Compound	Symmetry	Case	Functional	Remark	net spin magnetization integrated over the cell [Bohr magnetons]	Largest on-site spin moment [Bohr magnetons]
Mg6VFeO8	P4/mmm	neutral V-on-Mg antisite (site 3 of 3), 32-atom cell	rMS-RPBEl	-	16.18	3.483
KMg2Cd2As3	R-3m	neutral arsenic vacancy (V_{As}) (4-fold site), 32-atom cell	LDA	doubtful	0.455	0.079